Calculated properties

Within r2SCAN+rVV10, ScY2LaTe4 in P2/m is found to have a La-5d N(EF) per eV per La atom of 0.83, a La-4f N(EF) per eV per La atom of 0.24, an Y-4d N(EF) per eV per Y atom of 0.89, a Sc-3d N(EF) per eV per Sc atom of 1.66, a Te-5s N(EF) per eV per Te atom of 0.008 and a Te-5p N(EF) per eV per Te atom of 0.076.
GaPdCoMn in F-43m was studied in r2SCAN, where its Ga 4s electron count per atom (filled states) equals 1.2, its DOS-weighted average of E − EF over occupied Ga 4s states equals -7.33 eV, its Ga 4p electron count per atom (filled states) equals 2.7 and its DOS-weighted average of E − EF over occupied Ga 4p states equals -3.63 eV.